DFT results

[HISS] Ga2Rh4Mg5 in P-1, (001) slab, film 7.5 angstroms in thickness: density of electronic states g(E) within roughly 0.2 eV on either side of the Fermi level = 0.307 states/eV per atom
[DFT-r2SCAN] CuAlSe2 in R3m: density of electronic states g(E) within roughly 0.2 eV on either side of the Fermi level = 0.062 states/eV per atom